| crystal | system | method | remark | shortest bond length Ru-Ru [Å] | longest bond length Ru-Ru [Å] | bond length Ru-O (to the adsorbate) [Å] |
|---|---|---|---|---|---|---|
| Ru(0001)-(2×2) with 0.25 ML of O in hcp sites | surface Ru atom (bonded to 9 Ru, and to O of the adsorbate; 1.2 Å below the adsorbate-free surface's top heavy atom) beside the adsorbed product of the step MoO2Cl2 → MoO2Cl* + Cl*, coverage 0.99 per nm² | r²SCAN+rVV10 | the product may have lower forms | 2.56 | 2.80 | 2.13 |